Calculated properties

Within vdW-DF2, a two-dimensional crystal of CuZnBi (Cmcm, No. 63) (1-layer slab) (remark: doubtful: the k-mesh, or the interpolation on it, may be too coarse) is found to have a cleavage energy of 0.27 J m-2.

A two-dimensional crystal of WMo3Se4Te4 (Cm, No. 8) (layer count 2) was studied in r2SCAN+D3(BJ), where its cleavage energy equals 0.52 J m-2.

A two-dimensional crystal of Ga4S3Te3 (Cm, No. 8) (1-layer slab) was studied in rVV10, where its cleavage energy equals 0.30 J m-2.

Within HSE06+D3, a two-dimensional crystal of Zr2TiSn2Se10 (C2/m, No. 12) (layer count 2) is found to have a cleavage energy of 0.24 J m-2.

A sheet of Al2B4N5P (R3) (1 layer) was studied in r2SCAN+D3(BJ), where its cleavage energy equals 0.48 J m-2.

Within PET-OMat-S+D3(BJ) (machine-learned potential), a two-dimensional crystal of SbBO3 (P-1, No. 2) (layer count 4) is found to have a cleavage energy of 0.41 J m-2.

A two-dimensional crystal of Sc3CF3 (R-3, No. 148) (layer count 2) was studied in rVV10, where its cleavage energy equals 0.45 J m-2.

A two-dimensional crystal of Ge4SSe2Te (Pm, No. 6) (layer count 2) was studied in r2SCAN+rVV10+SOC, where its cleavage energy equals 0.49 J m-2.

A sheet of TaGeTe4 (Cmc21) (2 layers) was studied in rVV10, where its cleavage energy equals 0.45 J m-2.

Within optPBE-vdW, a two-dimensional crystal of CoPtSe4 (P2/m, No. 10) (layer count 3) is found to have a cleavage energy of 0.62 J m-2.

Within r2SCAN+rVV10, a two-dimensional crystal of InGa5TeSe5 (Cm, No. 8) (layer count 2) is found to have a cleavage energy of 0.25 J m-2.

Within r2SCAN+D3(BJ), a two-dimensional crystal of In6Ga2TeSe7 (Cm, No. 8) (layer count 2) is found to have a cleavage energy of 0.27 J m-2.

A two-dimensional crystal of ZnB2C8N8 (P-3m1, No. 164) (1-layer slab) was studied in PET-OMAD-S+D3(BJ) (machine-learned potential), where its cleavage energy equals 0.34 J m-2.

A two-dimensional crystal of InSbSTe2 (Pm, No. 6) (1-layer slab) was studied in rVV10, where its cleavage energy equals 0.41 J m-2.

A sheet of Sb2Te3 (P-3m1) (2 layers) was studied in SCAN+rVV10, where its cleavage energy equals 0.28 J m-2.

Within r2SCAN+D3(BJ), a two-dimensional crystal of Nb2Sn3S10 (C2/m, No. 12) (layer count 2) is found to have a cleavage energy of 0.34 J m-2.

A two-dimensional crystal of GeC (P2/m, No. 10) (layer count 2) was studied in r2SCAN+D3(BJ), where its cleavage energy equals 0.44 J m-2.

A two-dimensional crystal of PtSSe (P-3m1, No. 164) (1-layer slab) was studied in r2SCAN+D3(BJ), where its cleavage energy equals 0.43 J m-2.

A two-dimensional crystal of Ga2Se3 (C2/m, No. 12) (1-layer slab) was studied in rVV10, where its cleavage energy equals 0.31 J m-2.

Within r2SCAN+D3(BJ), a sheet of CdSnSeTe (R3m) (1 layer) is found to have a cleavage energy of 0.30 J m-2.

Within r2SCAN+D3(BJ), a sheet of NbSe2Cl2 (P-1) (2 layers) is found to have a cleavage energy of 0.28 J m-2.

A sheet of Mo2ReSe6 (Cm) (2 layers) was studied in rVV10, where its cleavage energy equals 0.52 J m-2.

Within CHGNet 0.3.0+D3(BJ) (machine-learned potential), a two-dimensional crystal of SnSSe (P63mc, No. 186) (layer count 4) is found to have a cleavage energy of 0.42 J m-2.

Within HSE06+D3, a two-dimensional crystal of Li2TeI6 (R-3, No. 148) (layer count 2) is found to have a cleavage energy of 0.14 J m-2.

Within rVV10, a two-dimensional crystal of TeAsCl (P3m1, No. 156) (1-layer slab) is found to have a cleavage energy of 0.49 J m-2.

A two-dimensional crystal of W2SeTe3 (P2/m, No. 10) (1-layer slab) was studied in r2SCAN+rVV10, where its cleavage energy equals 0.37 J m-2.

A two-dimensional crystal of In2Ga4Te3S3 (Cm, No. 8) (layer count 2) was studied in r2SCAN+D3(BJ)-ATM, where its cleavage energy equals 0.26 J m-2.

Within rVV10, a two-dimensional crystal of ZrSn2SSe5 (Cm, No. 8) (1-layer slab) is found to have a cleavage energy of 0.36 J m-2.

A two-dimensional crystal of PdSnSe4 (P2/m, No. 10) (layer count 3) was studied in r2SCAN+D3(BJ), where its cleavage energy equals 0.43 J m-2.

A sheet of Sc2PTe2 (R-3m) (2 layers) was studied in rVV10, where its cleavage energy equals 0.47 J m-2.

A two-dimensional crystal of InSb2Te4 (R-3m, No. 166) (1-layer slab) was studied in DFT-LDA (remark: doubtful), where its cleavage energy equals 0.47 J m-2.

Within PET-OMAD-S+D3(BJ) (machine-learned potential), a sheet of ZrSnS4 (C2/m) (1 layer) is found to have a cleavage energy of 0.57 J m-2.